Simulation summary

Q: What does r²SCAN give for Au2 Ba1 Ca2 (Cmc21)?
A: The shear modulus μ is 10.5 GPa, the Young's modulus of elasticity is 28.2 GPa, the Poisson's coefficient ν is 0.34, the mass density is 6.41 g cm⁻³, the inverse volume compressibility is 28.7 GPa and the Ranganathan–Ostoja-Starzewski anisotropy index is 0.75.

Task: estimate the HSE result for Ag1 F8 Na2 Ru1 (Cmmm).
Answer: theoretical smallest valence-to-conduction band separation at the same k-point 1.39 eV